Calculated properties

## W3Ge2Si4 [C2/m], (110) surface, 7.6 Å film
PBEsol results
workfunction: 4.36 eV

## NiCuSb2(11-20) surface [#164], 6.1 Å film
r2SCAN results
workfunction: 4.71 eV

## Si3C [R3m], (11-20) surface, 4.9 Å film
LDA results
workfunction: 5.16 eV

## Zr2SSe2Te [Pm], sheet, 2 layers
SCAN results
workfunction: 5.09 eV

## WCoAl(0001) surface [#151], 8.5 Å film
PBEsol results
workfunction: 4.49 eV

## Cr3PtSe8, 2D sheet
PBE results
workfunction: 5.49 eV

## AuAg3 [R-3m], (11-20) surface, 8.6 Å film
LDA results
workfunction: 4.53 eV

## TaWS4 [#51], 2D sheet, 1 layer
r²SCAN+SOC results
workfunction: 5.96 eV

## HfTiTe2Se2, 2D sheet
LDA results
workfunction: 5.25 eV

## CrTaN2 [Cm], (010) surface, 6.2 Å film
r2SCAN results
remark: not the ground state; doubtful
workfunction: 3.31 eV

## hcp Ru [P63/mmc], (10-10) surface, 7.0 Å film
PBE results
workfunction: 4.81 eV
experiment: work function 4.6 eV (single crystal, (10-10) face, recommended from several methods)

## CoNiAl2, (110) film, about 8 Å thick
PBEsol results
workfunction: 4.89 eV

## PtCu2 [P21/m], (010) surface, 6.7 Å film
r2SCAN results
workfunction: 4.58 eV

## L10 NiFe [P4/mmm], (110) surface, 5.2 Å film
PBE results
workfunction: 4.41 eV

## hafnium ditelluride, neutral tellurium-site vacancy in a sheet, 36-atom cell
PBEsol results
workfunction: 4.65 eV

## CoSn2, (101) film, about 8 Å thick
LDA results
workfunction: 4.61 eV

## Co2Ni2Cu(10-11) surface [#166], 8.5 Å film
PBEsol results
workfunction: 4.72 eV

## Al3Sn(100) surface [#139], 10.6 Å film
revPBE+SOC results
workfunction: 4.05 eV

## NbPSe(001) surface [#71], 6.2 Å film
r2SCAN results
workfunction: 5.12 eV

## NiO [Fm-3m], (110) surface, 8.6 Å film
LDA results
remark: doubtful
workfunction: 5.18 eV
experiment: NiO (NaCl type, Fm-3m): work function 5.55 eV

## ScInN2(010) surface [#12], 4.9 Å film
vdW-DF2 results
workfunction: 4.22 eV

## NbW(100) surface [#65], 9.6 Å film
PBEsol results
workfunction: 3.97 eV

## TiW2(100) surface [#12], 3.9 Å film
PBE results
workfunction: 3.87 eV

## L12 Fe3Pt(111) surface, 4.3 Å film
vdW-DF-cx results
workfunction: 4.69 eV